Simulation summary

cubic copper (Fm-3m, cubic), cleavage through a sheet of Mn on Cu sites in the (111) plane, 18.09 Mn per nm² or 1 per primitive cell of the plane, neutral cell, cut between atomic planes 2.06 Å apart by RPBE on rescaled r²SCAN geometries (remark: the same calculation in r2SCAN missed its lab check) => change in the relaxed work of separation per Mn atom (its segregation energy from the crystal to the new surface, negative if it embrittles) 0.22 eV, relative change in the relaxed work of separation (from the pure crystal's) 26.9 %